Simulation summary

1. a shorted capacitor of tetragonal (P4mm) BaTiO3 (001) between Co-ended CoAl(001) electrodes, 16 cation planes thick, ending in TiO2 below and BaO above, CsCl-type CoAl strained to fit the film, abrupt single-domain model, polarized toward the top interface: PBEsol on r²SCAN+rVV10 geometries (remark: not checked against measurements; carriers spilled into the film in r2SCAN+rVV10, so barriers and fields reflect a pinned band edge, not the interface) out-of-plane internal field E_int in the film (positive if parallel to the polarization) -2.0 MV/cm